First-principles data

| Compound | Space group | Theory | Density of states within about 0.2 eV of the Fermi level [states/eV per atom] |
|---|---|---|---|
| RbMoRuAs2 | I-4m2 | r²SCAN | 0.542 |